DFT results

MeCpH adsorbed on Sc/Si-terminated ScSi(010) (axes c < a < b), MeCpH: 1-methylcyclopentadiene by rev-vdW-DF2 -> shortest bond from adsorbate C to surface Sc 2.40 Å, longest C-C bond length within the adsorbate 1.53 Å
CH$_3$CCHCCH$_2$ on the Al/Sc-terminated (111) surface of Al$_3$Sc by rev-vdW-DF2 -> shortest bond from adsorbate C to surface Sc 2.37 Å, shortest bond from adsorbate C to surface Al 2.02 Å, shortest bond from adsorbate H to surface Sc 2.15 Å, longest C-C bond length within the adsorbate 1.53 Å